First-principles data

rhombohedral CdBi₂S₄ (R-3m, #166) / r2SCAN+D3(BJ) / hole mass (harmonic mean over directions): 1.440 m_e / shear modulus (Hill average): 22.45 GPa / Young's modulus (Hill average): 57.05 GPa / elastic constant C11: 99.91 GPa / elastic constant C12: 37.91 GPa
ScBr3 (P63/m) / DFT (LDA) / hole mass (harmonic mean over directions): 0.619 m_e